Calculated properties

ordered Ta0.5Nb0.5Cl4 [C2] by DFT-LDA (remark: doubtful) => harmonic mean of the directional hole effective masses 8.551 m_e